DFT results

Calculations on Mg2CdSnCl8 (space group #10) with HSE06 yield a computed energy band gap of 3.74 eV.
With r²SCAN, we obtain for Ca2ScPt3Si4 (space group P-4m2) a volume of 18.4 Å3/atom.
Calculations on Ni3PdN (space group #65) with r²SCAN yield a Ni 3d PDOS at E_F (states/eV/Ni atom) of 1.07, a Pd 4d PDOS at E_F (states/eV/Pd atom) of 0.76 and a N 2p PDOS at E_F (states/eV/N atom) of 0.46.
Calculations on V5Cr3 (space group #123) with r²SCAN yield a magnetic polarization J of 0.13 T and a P(E_F) of -40 %.
With r²SCAN, we obtain for LaInOSe2 (space group #129) a pressure coefficient of the band gap dE_g/dP of -65.2 meV/GPa, a computed change in band gap per unit volumetric strain of 4.42 eV, a computed change in the smallest direct energy gap per unit volumetric strain of 4.15 eV and a K of 67.7 GPa.
Calculations on NH4PO2F2 (space group #62) with r2SCAN+rVV10 yield an E_above_hull of 0.0 meV per atom, an E_coh of 4.11 eV per atom and a theoretical density of 2.06 g cm⁻³.
Calculations on C5H11F3N2 (space group #2) with HSE06 yield a computed lowest direct bandgap of 5.89 eV and a bandgap calculated with spin–orbit coupling (SOC) of 5.89 eV.
Calculations on ScHf2Co9 (space group R-3m) with r²SCAN yield a first-neighbor distance r(Co–Co) of 2.39 Å, a Hf–Co nearest-neighbor distance of 2.76 Å and a Sc–Co nearest-neighbor distance of 2.78 Å.